First-principles data

Hg₂CdZnS₃Se (Pmm2) / DFT-LDA / cell volume per atom: 24 A^3/atom
NiAs-type CuSn / r2SCAN meta-GGA (remark: doubtful: it includes the strain energy of another functional's geometry) / E_f: 0.0 eV/atom
Sn (Fm-3m), (111) surface, 13.9 Å film / DFT (PBEsol) / surface energy σ: 0.4 J m⁻²; vs observed: Sn (I41/amd): mean surface energy 0.685 J/m² (solid-vapour, at the melting point)
IrZr₂ (I4/mcm), Nb_Zr center, 1/16 substitution / DFT (PBEsol) / length of lattice vector a: 6.450 angstrom / c-axis lattice parameter: 5.604 angstrom / avg. dopant–NN distance (15 neighbors): 3.191 angstrom / atomic volume change ΔΩ/Ω0: -1.068 %
wurtzite AlAs (P63mc), (10-10) surface, 10.4 Å film / r2SCAN meta-GGA (remark: doubtful: it includes the strain energy of another functional's geometry) / surface energy σ: 0.8 J m⁻²
Co₅Fe₂(100) (C2/m), 4.1 Å thick / DFT (PBEsol) / workfunction: 4.6 eV
Si₂GeO₆ (C2) / MACE-MPA-0+D3(BJ) (machine-learned potential) / energy of mixing ΔE_mix (reference states: SiO₂ and GeO₂, both in space group P3221): 7.185 meV atom⁻¹
VMo2NbO8 (Pmmm), Bi substituting for Mo (site 1 of 2), 25% Bi / DFT (PBE) / D(E) averaged from about 0.4 eV below to about 0.4 eV above EF: 0.545 states/eV per atom / spin polarisation of the electronic states near the Fermi level: 35.41 % / largest atomic spin magnetic moment: 1.142 μB
zinc-blende cadmium(II) selenide(110) (F4̄3m), 12.9 Å thick / r2SCAN meta-GGA (remark: doubtful: it includes the strain energy of another functional's geometry) / surface energy σ: 0.4 J m⁻²
Cr₃Ge₂ (P6̄m2), Ga_Ge center (3-fold site), 1/12 substitution / rVV10 / D(E) averaged from about 0.4 eV below to about 0.4 eV above EF: 0.749 states/eV per atom
AlCuCo(110) (F4̄3m), 3.9 Å thick / DFT (PBEsol) / magnetic moment per atom: 0.2 μB per atom
ordered PbS₀.₄Se₀.₆(100) (I4/mmm), 4.3 Å thick / DFT (PBE) / conduction band minimum below the vacuum level: 3.2 eV
Ni₅Hf (F4̄3m), Cᵢ× center, 24-atom simulation cell, Ni-rich chemical potentials / PET-OMat-S (machine-learned potential) / E_form: 1.1 eV
CoIrSi₂(001) (P2₁), 9.2 Å thick / PET-OMat-S (machine-learned potential) / surface energy σ: 1.4 J m⁻²
Li3PSeS3 (Cm), Br substituting for Se, 1 in 8 / PET-OMat-S+D3(BJ) (machine-learned potential) / substitutional energy: -0.4 eV
PdPtW (Imm2) / MACE-MPA-0 (machine-learned potential) / min. optical phonon freq. at Γ (imag. as negative): 104.7 cm^-1